NbTa<sub>4</sub>C<sub>5</sub> (R-3m), substitutional W impurity at the Ta site (W<sub>Ta</sub>) (site 1 of 2), doped with 25% tungsten / DFT (PBE) / DOS within ~0.4 eV of E<sub>F</sub>: 0.360 states/eV per atom
NiClBr (R3m), sheet, 2 layers / HSE06 hybrid DFT / maximum local spin moment: 1.569 μB
SnS (Pnma), (010) face, thickness t = 6.0 Å / DFT (PBEsol) / ionisation energy: 4.94 eV [experimental value: SnS (Pnma): ionisation energy = 4.71 eV (single crystal, 300 K, XPS)]
AlBNSb (P3m1), (11-20) face, thickness t = 6.8 Å / r2SCAN meta-GGA / average nearest-neighbor distance: 1.775 angstrom / z<sub>max</sub> − z<sub>min</sub> of the slab's atomic positions: 6.317 angstrom / shortest interatomic contact: 1.411 angstrom